Computed values

When SiH2Cl2* → SiH2Cl* + Cl* on Si-terminated HfSi(210) (b < c < a) is calculated with r²SCAN+rVV10//rev-vdW-DF2 (remark: not checked against measurements), the reaction energy (each species adsorbed separately) is -0.52 eV.